DFT results

We ran r2SCAN+rVV10 on W₇IrSe₁₆ (Amm2) and found that its shear elastic modulus is 33 GPa and its modulus of elasticity in tension is 82 GPa. We ran r²SCAN on W₁₃Ta₃ (Amm2) and found that its shear elastic modulus is 139 GPa and its modulus of elasticity in tension is 362 GPa. We ran r²SCAN on Al₆TiHf (P4/mmm) and found that its shear elastic modulus is 95 GPa and its modulus of elasticity in tension is 224 GPa. When Ga₇InGd₂₄O₄₈ (Cm) is calculated with r²SCAN, the shear elastic modulus is 61 GPa and the modulus of elasticity in tension is 161 GPa. When U₃Ge (Pm-3m) is calculated with r²SCAN, the shear elastic modulus is 73 GPa and the modulus of elasticity in tension is 185 GPa. When CuBaBr₃ (P2₁/c) is calculated with r2SCAN+rVV10, the shear elastic modulus is 10 GPa and the modulus of elasticity in tension is 27 GPa. When Ca4Mn3SbO12 (P-1) is calculated with r2SCAN+U, the shear elastic modulus is 88 GPa and the modulus of elasticity in tension is 226 GPa. We ran r2SCAN+rVV10 on Hg2InBi5 (Cm) and found that its shear elastic modulus is 8 GPa and its modulus of elasticity in tension is 21 GPa. When Ir₃TiO₈ (Immm) is calculated with r²SCAN, the shear elastic modulus is 99 GPa and the modulus of elasticity in tension is 267 GPa. We ran r²SCAN on LiRbSe (P4/nmm) and found that its shear elastic modulus is 14 GPa and its modulus of elasticity in tension is 35 GPa. We ran r²SCAN on Ir₃Si₅ (P2₁/c) and found that its shear elastic modulus is 119 GPa and its modulus of elasticity in tension is 298 GPa. When Ti2MoPb (Fm-3m) is calculated with r²SCAN, the shear elastic modulus is 43 GPa and the modulus of elasticity in tension is 117 GPa. We ran r²SCAN on TcIn₈As₇S₃₂ (I-4) and found that its shear elastic modulus is 11 GPa and its modulus of elasticity in tension is 26 GPa. When PdIn7Se20 (P1) is calculated with r2SCAN+rVV10, the shear elastic modulus is 11 GPa and the modulus of elasticity in tension is 27 GPa. When ε-tantalum mononitride (P-62m) is calculated with GGA-PBEsol, the shear elastic modulus is 197 GPa and the modulus of elasticity in tension is 493 GPa. Measurements on it find a Young's modulus of 575.65 GPa (ε, 293 K). We ran r2SCAN+rVV10 on C₆O₃N₆ (P6₃/m) and found that its shear elastic modulus is 6 GPa and its modulus of elasticity in tension is 17 GPa. When Mo₄UNa₄O₁₆ (I4₁/a) is calculated with r²SCAN, the shear elastic modulus is 19 GPa and the modulus of elasticity in tension is 51 GPa. When W₂Ba₃O₉ (R-3c) is calculated with r2SCAN+rVV10, the shear elastic modulus is 34 GPa and the modulus of elasticity in tension is 89 GPa. When Gd₅Sb₃ (P6₃/mcm) is calculated with r2SCAN+rVV10, the shear elastic modulus is 35 GPa and the modulus of elasticity in tension is 90 GPa. We ran r²SCAN on Ga₃PdEr₂ (Cm) and found that its shear elastic modulus is 51 GPa and its modulus of elasticity in tension is 129 GPa. We ran r²SCAN on Ni₂Hf₃Si₃ (Cmcm) and found that its shear elastic modulus is 103 GPa and its modulus of elasticity in tension is 258 GPa. When Mo₇ZrS₁₆ (Cm) is calculated with r2SCAN+D4, the shear elastic modulus is 35 GPa and the modulus of elasticity in tension is 87 GPa. When Bi₂Ca (C2/m) is calculated with r2SCAN+rVV10, the shear elastic modulus is 14 GPa and the modulus of elasticity in tension is 38 GPa. When Sr2CdIrO6 (P21/c) is calculated with r²SCAN, the shear elastic modulus is 49 GPa and the modulus of elasticity in tension is 130 GPa. When Ca4Fe3CrO10 (P21/c) is calculated with r2SCAN+U, the shear elastic modulus is 63 GPa and the modulus of elasticity in tension is 164 GPa. When Cr₂Hf₂C₃ (C2/m) is calculated with r2SCAN+rVV10, the shear elastic modulus is 146 GPa and the modulus of elasticity in tension is 351 GPa. We ran r2SCAN+rVV10 on EuBaN₂ (C2/m) and found that its shear elastic modulus is 28 GPa and its modulus of elasticity in tension is 71 GPa. When Nb25S48 (Cm) is calculated with r2SCAN+rVV10, the shear elastic modulus is 38 GPa and the modulus of elasticity in tension is 93 GPa. We ran r2SCAN+U on ErFe3(BO3)4 (R32) and found that its shear elastic modulus is 63 GPa and its modulus of elasticity in tension is 169 GPa. When VTaC (P2/m) is calculated with r²SCAN, the shear elastic modulus is 137 GPa and the modulus of elasticity in tension is 347 GPa. When niobium subcarbide (P-3m1) is calculated with r2SCAN+D4, the shear elastic modulus is 96 GPa and the modulus of elasticity in tension is 252 GPa. When Tb₃PSe₂ (Immm) is calculated with r²SCAN, the shear elastic modulus is 52 GPa and the modulus of elasticity in tension is 130 GPa.